{"compound": "α-quartz silicon(IV) oxide", "space_group": "P3_121", "system": "N_O defect, 1/18 substitution", "method": "optB86b-vdW", "remark": "doubtful: it includes the strain energy of another functional's geometry", "energy of substitution [eV]": 5.3}
{"compound": "Ge1 Si1 W1", "space_group": "Cm", "system": "Bi_Si defect (next to 5 Ge and 5 W), 1/12 substitution", "method": "optB88-vdW", "remark": "doubtful: it includes the strain energy of another functional's geometry", "energy of substitution [eV]": 3.6}